Computed values

Compound	System	Functional	Remark	¹⁰¹Ru isotropic hyperfine constant [MHz]	b(¹⁰¹Ru) [A∥ = a + 2b] [MHz]
rutile (TiO2)	Ru-on-Ti substitution (Ru_{Ti}), charge +3, spin 1/2, about Cs symmetry, nucleus: Ru with 6 O at 1.74 to 2.13 Å, part of the defect and with the most spin	PBEsol on HSE06 geometries	transition-metal guests' couplings missed their lab check; the orbital term is left out, and may be large	42.8	29.6